Calculated properties

double perovskite Ba₂ZnReO₆, barium-site lanthanum (La_Ba), site fraction 1/8; DFT-PBEsol (remark: doubtful: the moment doesn't fit the electron count, so bands are partly filled on this k-mesh); net spin moment of the cell 4.81 μB; largest spin moment on one atom 0.586 μB
HfWAs2 (space group Pmc21); DFT (r2SCAN); lattice constant a 3.493 Å; lattice constant b 6.504 Å; lattice constant c 6.343 Å; density 11.80 g/cm³; mean distance to the nearest neighbour 2.579 Å; mean distance from Hf to its 8 nearest neighbours 2.800 Å
Ga₄AlN₅ (gallium aluminum nitride) (space group Imm2, #44), nitrogen-site carbon (C_N) (next to 4 Ga), site fraction 1/25; r2SCAN+D3(BJ)-ATM (remark: doubtful: it includes the strain energy of another functional's geometry); substitution energy 3.87 eV
MnIr3 (space group I4/mmm), neutral N interstitial, 32-atom cell, Ir-rich; DFT-PBEsol; formation energy 2.15 eV
In₂AlN₂As (space group Imm2, #44), indium-site mercury (Hg_In), site fraction 1/10; MACE-MPA-0 (machine-learned potential); substitution energy 1.74 eV
AlSb (aluminum antimonide), aluminum-site platinum (Pt_Al), site fraction 1/27; DD-RSH-CAM (remark: doubtful); calculated widest gap near the Fermi level 0.507 eV; net spin moment of the cell 3 μB; largest spin moment on one atom 0.601 μB [experiment: undoped AlSb (F-43m): band gap = 1.63 eV (300 K)]
intermetallic AuAg₃In (space group R3m, #160); vdW-DF2 (remark: doubtful: it includes the strain energy of another functional's geometry); formation energy 0.16 eV/atom
YScC3N6 (space group Cm); DFT (r2SCAN) (remark: doubtful); hole mass (harmonic mean over directions) 1.401 m_e
In₃SbTe₆ (space group Pm, #6); r2SCAN+D4 (remark: doubtful: it includes the strain energy of another functional's geometry); formation energy -0.33 eV/atom
intermetallic WPt₃Cu₂ (101) (space group P4/mmm, #123), 8.0 Å thick; DFT (LDA) (remark: doubtful: it includes the strain energy of another functional's geometry); surface energy 2.87 J/m2
Sn₂HfF₈ (tin hafnium fluoride), neutral tin vacancy defect (Vac_Sn) in a sheet, 33-atom supercell; hybrid DFT (HSE06); height between the outermost atoms 3.395 Å; mean outward shift of the defect site's first shell of neighbours 0.042 Å; largest shift of a host atom 1.509 Å
intermetallic Ru₂Co (11-20) (space group P-6m2, #187), 7.9 Å thick; HSEsol; work function 4.28 eV